According to LAK on r2SCAN geometries, an O atom (neighbours Ga at 1.89 Å (which has 4 O), Ga at 1.91 Å (3 O), Ga at 2.02 Å (5 O); 3.48 Å from the defect) at an O vacancy (charge +1; the missing O was bonded to 3 Ga; nearest metals Ga at 2.0 Å, Ga at 2.0 Å, Ga at 2.4 Å, In at 3.4 Å and Ga at 3.7 Å) in In-Ga-O in the amorphous phase (In:Ga at. ratio 1:1) (remark: not checked against measurements; a learned potential made the glass; it may ionize in a larger cell; this form is never the stable one in HSE06) has an isotropic ¹⁷O hyperfine coupling of -51.4 MHz, a principal ¹⁷O hyperfine value (smallest in size) of -43.0 MHz, a principal ¹⁷O hyperfine value (middle in size) of -43.2 MHz and a principal ¹⁷O hyperfine value (largest in size) of -67.9 MHz.

According to HSE06-D3(BJ)//r2SCAN+rVV10, the reaction O-HfBr3* + H2O + H2O → O-HfBr2(OH)* + HBr + H2O (co-reactant's ligand exchange; following O-H* + HfBr4 → O-HfBr3* + HBr; the grafted Hf is bonded to one O and one OH of the surface) on low-cristobalite SiO₂(101) with 4.9 single silanol groups per square nanometre (surface cell area 1.63 nm²) (remark: r2SCAN+rVV10 missed its lab check on barriers; a lower path may exist; the products lie above the transition state; the saddle covers only part of the step) has an activation barrier (from the adsorbed state) of 1.25 eV, a transition-state energy (relative to the separated reactants) of -0.50 eV and an overall barrier (largest rise from any state to a later one, desorption included) of 2.07 eV.

According to r2SCAN, an In atom (bonded to 6 O; 3.87 Å from the defect) at an O vacancy (charge 0; the missing O was bonded to 1 In, 1 Ga and 2 Zn; nearest metals In at 1.5 Å, Ga at 1.8 Å, Zn at 2.2 Å, Zn at 2.7 Å and Ga at 3.5 Å) in a-InGaZnO₄ obtained at a quenching rate of 3 K ps⁻¹ (remark: such values missed their lab check, which had only other elements; a learned potential made the glass; includes a lasting rearrangement of the glass) has a quadrupole coupling C_Q of ¹¹⁵In of -139 MHz and a field-gradient asymmetry η of 0.13.

At the HSE06-D3//r2SCAN+rVV10 level, ZnEt2 adsorbed on hydroxylated α-Al2O3(0001), with 15.3 bridging OH per nm² (coverage 0.73 per nm², intact) (remark: not checked against measurements) shows an adsorption energy (negative if bound) of -0.95 eV.

At the HSE06 level, Na on Ga's site in wurtzite GaN (space group P63mc) (in its lowest form at each charge) (remark: not checked against measurements) shows a relaxation volume (charge -2, Fermi level at the valence band top) of 8.5 Å³, a relaxation volume (charge -2, Fermi level at the conduction band bottom) of -3.7 Å³, a slope of the formation energy with tensile biaxial strain in the (001) plane (charge -2, Fermi level at the valence band top) of -139 meV/% and a slope of the formation energy with tensile strain under uniaxial stress along [100] (charge -2, Fermi level at the valence band top) of -47 meV/%.

At the HSE06-D3(BJ)//r2SCAN+rVV10 level, the reaction Cl* + H* → HCl(g) (recombinative desorption) at the two atoms of one dimer (Si-Cl and Si-H) on Si(001)-(2×1), otherwise clean, 1 subsurface As atom under the site (surface cell area 2.36 nm²) (remark: not checked against measurements; its electronic state is in doubt) shows a reaction energy (to the separated products) of 2.94 eV.

At the PBEsol on rescaled r2SCAN geometries level, a suspended (111)-oriented film, 1.89 nm in thickness, of Al₃Sc (scandium trialuminide) (space group No. 221) (8 atomic layers thick, top surface covered by an ordered hydrogen overlayer at 3.5 atoms nm⁻²) (remark: not checked against measurements) shows an adsorption energy per H atom (against ½ H2, negative if bound, without zero-point energy) of -0.51 eV.

According to r2SCAN+rVV10 + harmonic transition-state theory on rescaled r2SCAN geometries and vibrations, migration of the carbon interstitial in CuAl₂ (copper dialuminide) (space group No. 140) (direction of minimum diffusivity, lying in the (001) plane) (remark: not checked against measurements) has a log10 of the diffusivity in m²/s (100 °C) of -34.5, a log10 of the diffusivity in m²/s (400 °C) of -21.6, a log10 of the diffusivity in m²/s (800 °C) of -15.6, an activation energy of diffusion (Arrhenius slope at 400 °C) of 2.14 eV and a log10 of the diffusion prefactor D0 in m²/s (400 °C) of -5.6.

According to LC-ωPBE-D3(BJ)/SMD//B3LYP-D4, the aqueous cleavage of the Si-Ge bond of SiH-Ge at a corner of a ten-atom cage cut from silicon and capped with H, as on a (111) face, with Si elsewhere (a cluster model of SiGe) by OH⁻ (adduct-free direct pathway, 1 M etchant, 3 added explicit waters) (remark: this method missed its lab check; the change with temperature is unreliable; ωB97M-V's barriers for Ge and SiGe are far above those from measured etch rates) has a log10 of the Eyring rate per bond in s⁻¹ (80 °C, 1 mol/L of etchant) of 2.1.

At the PBEsol on rescaled r2SCAN geometries level, boron in an interstitial position (Bᵢ) in RhSi (rhodium monosilicide) (space group No. 62) (another low-energy site, B with 3 Rh and 4 Si neighbors, 1.66 Å from the nearest ideal Rh lattice position) (remark: not checked against measurements) shows a relative energy (above r2SCAN's most stable site, which has B next to 4 Si and 5 Rh; without zero-point energy) of 0.24 eV.

According to optB88-vdW//PBE0-D3(BJ), the gas-phase reaction CH3CH2CH2N(CH3)CH3 → HN(CH3)2 + CH3CHCH2 (remark: the same calculation in ωB97M-V missed its lab check on main-group barriers) has an activation enthalpy at 298 K (one step) of 262.4 kJ/mol.

According to transition-state theory on r2SCAN+rVV10, acetic acid adsorbed on clean Ru(0001) (1.01 nm² surface unit cell) has a Arrhenius activation energy of molecular desorption (250 °C) of 1.04 eV, a log10 of the prefactor of molecular desorption in s⁻¹ (250 °C) of 16.7, a log10 of the rate constant of molecular desorption in s⁻¹ (150 °C) of 4.2, a log10 of the rate constant of molecular desorption in s⁻¹ (250 °C) of 6.6, a log10 of the rate constant of molecular desorption in s⁻¹ (350 °C) of 8.2 and a log10 of the rate constant of molecular desorption in s⁻¹ (450 °C) of 9.3.

At the scalar-relativistic LDA level, a pair of neutral Ge and Hg atoms in vacuum (lowest state found, E(AB) − E(A) − E(B)) (remark: not checked against measurements) shows an interaction energy (2.4 Å apart) of -1.036 eV.

At the r2SCAN+rVV10 on rescaled rev-vdW-DF2 geometries level, the Ta_Al defect 2.7 Å beneath the Al-terminated (110) surface of γ-TiAl (indexed on the four-atom unit cell) (remark: the same calculation in rev-vdW-DF2 missed its lab check on pure metals; the slab may have a lower magnetic state) shows a substitution energy (Ta taken from solid Ta, Al returned to solid Al) of 1.28 eV and a segregation energy (from the like site 5.5 Å deep, negative if this site is favored) of 0.07 eV.

According to TASK, CuS2 (space group Pnnm) (remark: not checked against measurements) has a Fermi surface area summed over both spins of 25.0 Å⁻², a mean Fermi velocity of 6.34 ×10⁵ m/s and a density of states at the Fermi level of 0.409 states/(eV atom).

According to r2SCAN+rVV10//rev-vdW-DF2, nitrogen loss from adsorbed HfNF (HfNF* → HfF* + N*) on the Hf/N-terminated HfN(100) slab (remark: this method puts whole depositions too far uphill; the program warned about an electronic state) has a reaction energy (each species adsorbed separately) of 2.85 eV.